First-principles data

trigonal aluminum indium arsenide Al5InAs6 in P31m, no. 157 was studied in DFT-PBEsol, where its average volume per atom equals 23.7 Å³/atom.

Within DFT (r2SCAN), the (0001) surface plane of rhombohedral Ni2O3 (dinickel trioxide) in R-3c, no. 167 (8.8 Å thick layer) is found to have a magnetic moment per atom of 0.40 μB/atom.

a (010)-oriented orthorhombic indium scandium nitride InSc2N3 surface in Immm, no. 71 (6.8 Å thick layer) was studied in DFT-PBEsol, where its calculated lowest direct band-gap energy E_dir equals 1.322 eV.

Within PBE+D3(BJ), a sheet of ZrSnS2Se2 in P2/m (2 layers) (remark: doubtful) is found to have a mean density of states in a window of roughly ±0.2 eV centred on E_F of 0.141 states/eV per atom.

A phosphorus-for-oxygen substitution (site 1 of 3) in orthorhombic Ta2O5 (tantalum(V) oxide) in Cmmm, no. 65 (substitution level 1/20) was studied in DFT (LDA), where its cell length a equals 3.840 Å, its unit cell dimension b equals 12.89 Å, its c lattice constant equals 3.912 Å, its mean dopant-site bond length (CN = 2) equals 2.012 Å and its ΔV_atom/V_atom equals 1.614 %.

An oxygen-for-nitrogen substitution in tetragonal Ti4CN in I-4m2, no. 119 (substitution level 1/5) was studied in MACE-MPA-0 (machine-learned potential), where its substitution energy equals -1.61 eV.

a (11-20)-oriented trigonal nickel copper antimonide NiCuSb2 surface in P-3m1, no. 164 (6.1 Å thick layer) was studied in DFT (LDA), where its workfunction equals 4.87 eV.

ZnCd3O4 in Pm-3m was studied in DFT-PBE, where its average volume per atom equals 12.8 Å³/atom.

The (10-10) surface of wurtzite ZnO in P63mc (5.7 Å film) was studied in DFT-PBE, where its surface energy per unit area equals 0.78 J/m².

Y4AlGaN6 in R3 was studied in DFT-PBE, where its effective mass of electrons equals 0.35 m_0.

Within HSE06@PBE, a (100)-oriented tetragonal hafnium dioxide surface (3.6 Å thick layer) is found to have an EA of 1.69 eV. Measurements on HfO2 (phase not stated) find an electron affinity of 2.7 eV.

Within rSCAN, rhombohedral Ti4PdPt3SnSi3 in R3m, no. 160 is found to have an average volume per atom of 17.5 Å³/atom.

Within PET-OMat-S (machine-learned potential), neutral antisite nickel on the antimony sublattice in half-Heusler ScNiSb (supercell size: 24 atoms, reference: pure elements) is found to have an E_f of 3.25 eV.

Within DFT (r2SCAN), Ti2NbTa2C5 in C2/m is found to have a mean density of states in a window of roughly ±0.4 eV centred on E_F of 0.301 states/eV per atom.

A neutral magnesium vacancy defect in a sheet of calcium magnesium iodide CaMg2I6 (27-atom simulation cell) was studied in hybrid DFT (HSE06) (remark: doubtful), where its EA equals 4.41 eV.

a (110)-oriented tetragonal ordered Nb0.5Ta0.5C surface in P4/mmm, no. 123 (6.7 Å thick layer) was studied in DFT-PBE, where its mean density of states in a window of roughly ±0.2 eV centred on E_F equals 0.411 states/eV per atom.